Computed values

According to DFT-HSE06, Zn substituting for Al in Ag5Al [Pmmn] (1 in 4) has an electronic DOS in a window of about ±0.4 eV centered on the Fermi energy of 0.253 states/eV per atom.
At the mBEEF level, a Cl-on-F substitution in Cs3SO4F [P-43m] (1/4 substitution) (remark: doubtful: it includes the strain energy of another functional's geometry) shows a ΔE_sub of 1.98 eV.